Task: estimate the PBE0-D3(BJ)/SMD//B3LYP-D4 with no outer waters result for the [VOCl$_2$(OH)(H$_2$O)]⁻ + H$_2$O + H⁺ + e⁻ ⇌ [VCl$_2$(OH)$_2$(H$_2$O)$_2$]⁻ couple in water (remark: the same calculation in ωB97M-V/SMD missed its lab check; the method's mean absolute error on like measurements is 0.38 V).
Answer: standard reduction potential vs. SHE 0.15 V

Task: estimate the LC-ωPBE-D3(BJ)/SMD//B3LYP-D4 with no outer waters and a literature proton hydration energy result for [Cu(C$_4$H$_2$O$_4$)(H$_2$O)$_3$](aq) + e⁻ ⇌ [Cu(C$_4$H$_2$O$_4$)(H$_2$O)$_2$]⁻(aq) + H$_2$O (ligand, in any protonation state: maleate) (remark: the same calculation in ωB97M-V/SMD missed its lab check; the method's mean absolute error on like measurements is 0.44 V).
Answer: standard reduction potential vs. SHE 0.19 V

Q: What does PBE0-D3(BJ)/SMD//B3LYP-D4 with no outer waters and a literature proton hydration energy give for [WF$_5$(OH)](aq) + e⁻ ⇌ [WF$_5$(OH)]⁻(aq) (remark: the same calculation in ωB97M-V/SMD missed its lab check; the method's mean absolute error on like measurements is 0.38 V)?
A: The standard reduction potential vs. SHE is 0.39 V.

Task: estimate the PBE0-D3(BJ)/SMD//B3LYP-D4 with 12 explicit outer waters result for the aqueous half-reaction [TiOCl2(OH)2(H2O)]²⁻ + H⁺ + e⁻ ⇌ [TiCl2(OH)3(H2O)]²⁻ (remark: the method's mean absolute error on like measurements is 0.19 V; a species often fell apart among outer waters).
Answer: standard reduction potential vs. SHE -0.33 V

Task: estimate the ωB97M-V/SMD//B3LYP-D4 with 12 explicit outer waters result for the aqueous half-reaction [TiCl(OH)(H2O)4]²⁺ + e⁻ ⇌ [TiCl(OH)(H2O)4]⁺ (remark: the method's mean absolute error on like measurements is 0.19 V).
Answer: standard reduction potential vs. SHE 0.39 V

Task: estimate the PBE0-D3(BJ)/SMD//B3LYP-D4 with no outer waters result for the reduction half-reaction [TiCl(OH)$_3$(H$_2$O)$_2$] + H⁺ + e⁻ ⇌ [TiCl(OH)$_2$(H$_2$O)$_3$] in aqueous solution (remark: the same calculation in ωB97M-V/SMD missed its lab check; the method's mean absolute error on like measurements is 0.38 V).
Answer: standard reduction potential vs. SHE -0.28 V

Task: estimate the LC-ωPBE-D3(BJ)/SMD//B3LYP-D4 with no outer waters and a literature proton hydration energy result for the aqueous half-reaction [WOF4(H2O)]⁻ + e⁻ ⇌ [WF4(OH)2]²⁻ (remark: the same calculation in ωB97M-V/SMD missed its lab check; the method's mean absolute error on like measurements is 0.44 V).
Answer: standard reduction potential vs. SHE -1.29 V

Task: estimate the LC-ωPBE-D3(BJ)/SMD//B3LYP-D4 with no outer waters and a literature proton hydration energy result for the aqueous half-reaction [Cu(H2O2)(O2)(H2O)4]⁺ + e⁻ ⇌ [Cu(HO2)2(H2O)3] + H2O (ligand, in any protonation state: peroxide) (remark: the same calculation in ωB97M-V/SMD missed its lab check; the method's mean absolute error on like measurements is 0.44 V; a ligand is largely a radical, so the oxidation state is only formal).
Answer: standard reduction potential vs. SHE 0.48 V